Computed values

Formula, Space group, System, Method, Remark, Substitution energy [eV]
ilmenite-type MgGeO₃, -, "Mg-site Ag (AgMg), 1 in 8", WC, doubtful: it includes the strain energy of another functional's geometry, 6.79
ordered MgSn₀.₅Si₀.₅N₂, "I-4, No. 82", "Sn-site Sb (SbSn), 1 in 4", PBEsol, doubtful: it includes the strain energy of another functional's geometry, 2.18
Mo4S7Se, P3m1, "Re substituting for Mo (site 3 of 4), 1 in 16", PET-OMat-S+D3(BJ) (machine-learned potential), -, 1.12
TiHfSe4, P-3m1, "Bi substituting for Hf, 1 in 4", PET-OMAD-S (machine-learned potential), doubtful: it includes the strain energy of another functional's geometry, 4.08
ordered Si₂.₅Ge₁.₅C, "Cm, No. 8", "C-site B (BC) (site 1 of 2), 1 in 6", PET-OMAD-S (machine-learned potential), -, -1.04
PbZnS₂, "P6₃mc, No. 186", "Pb-site Bi (BiPb), 1 in 8", LDA, doubtful: it includes the strain energy of another functional's geometry, 0.97
HfSiO, "P4/nmm, No. 129", "O-site N (NO), 1 in 8", PBE, doubtful: it includes the strain energy of another functional's geometry, 1.66
NiAl2, I4/mmm, "Zn substituting for Al, 1 in 18", PBEsol, -, -0.12
NaAgCl2, P3m1, "Mn substituting for Ag (site 2 of 3), 1 in 9", PET-OMat-S (machine-learned potential), -, 0.09
Ag6ZnSi, Pmm2, "Li substituting for Zn, 1 in 4", MACE-MPA-0 (machine-learned potential), -, -0.82
Ge₂Si₃C₃Sn₂, "P3m1, No. 156", "C-site N (NC) (site 1 of 3), 1 in 9", r2SCAN, doubtful: it includes the strain energy of another functional's geometry, -0.35
In2GaPAs2, Imm2, "Cd substituting for In (next to 4 As), 1 in 10", PBE, -, 0.79